| crystal | case | theory | remark | mean internuclear distance r of the bonds taking part in the stretch [Å] |
|---|---|---|---|---|
| hydroxylated α-cristobalite SiO2(101) (single silanols, 4.9 OH/nm²) | band of the antisymmetric Si-O stretch of O bonded to two Si (mixed with the rock of CH3 bonded to N; one mode per cell) at the reacting site after the step O-H* + SiMe2(NMe2)2 → O-SiMe(NMe2)2* + CH4, 1.6 nm² cell | GGA-PBEsol | the product may have lower forms | 1.628 |
| 2×1-reconstructed (100) face of silicon with each row consisting of identically oriented NH2–Si–Si–H dimers | band of the N-H stretch of NH bonded to Hf and Si (one mode per cell) at the reacting site after the step N-H* + HfCl4 → N-HfCl3* + HCl, 1.2 nm² cell | GGA-PBEsol | the product may have lower forms | 1.032 |